Calculated properties

According to transition-state theory on r2SCAN+rVV10 (no better than guessing on published processes), the initial uptake of bis(cyclopentadienyl)ruthenium after the inhibitor acetylacetone (enol) (100 Pa; a layer with a one-molecule gap in each cell wherever it stays) on adsorbate-free Ru(0001) against model SiOCH (methylated a-SiO2, 2.8 Si-bound CH3 and 1.4 OH per square nanometre) (precursor at 10 Pa) (remark: this method missed its lab check on sticking probabilities; first steps on ideal surfaces, not a film's selectivity; one patch of a glass that a learned potential made; the slab may have a lower form; this approach missed its lab check on selectivity; uptake on Ru(0001) may be too high; uptake on SiOCH may be too low) has a log10 of the uptake rate on Ru(0001) over that on SiOCH (150 °C) of 23.9, a log10 of the uptake rate on Ru(0001) over that on SiOCH (250 °C) of 19.2 and a log10 of the uptake rate on Ru(0001) over that on SiOCH (350 °C) of 16.0.